formula & space group & method & remark & result \\
\hline
HfCr$_{2}$TiN$_{2}$ & Pm, #6 & SevenNet-l3i5 (machine-learned potential) & - & lowest q = 0 optical phonon frequency ν$_{opt}$ (minus sign if imaginary) 91.98 cm^-1 \\
AuAg$_{2}$Sb$_{4}$ & C2/m, #12 & PBEsol & - & density of electronic states g(E) within roughly 0.2 eV on either side of the Fermi level 0.394 states/eV per atom \\
Sc$_{4}$Ni$_{6}$SiGe & P-3m1, #164 & r2SCAN & - & a-axis lattice constant 4.983 Å; lattice parameter c 7.745 Å; mass per unit volume 6.309 g/cm³; mean NN distance 2.526 Å; smallest first-neighbour distance of germanium 2.457 Å; first-shell Ge bond distance (max.) 2.457 Å \\
Zr3PtS2Se6 & P2/m & optB88-vdW & doubtful: it includes the strain energy of another functional's geometry & formation energy -1.18 eV atom⁻¹ \\